{"compound": "gas-phase reaction Mg(SiMe3)2 → Mg(SiMe3) + SiMe3", "method": "PBE0-D3(BJ)", "initial-state Mg-Si bond length for the ligand that is lost [Å]": 2.616, "total Wiberg-Mayer bond order to the dissociating ligand": 0.54, "inverse compliance constant of the breaking bond [N/m]": 86, "Bader fragment charge of the leaving ligand before dissociation [e]": -0.67, "bond snapping energy (electronic, unrelaxed fragments) [kJ mol⁻¹]": 219}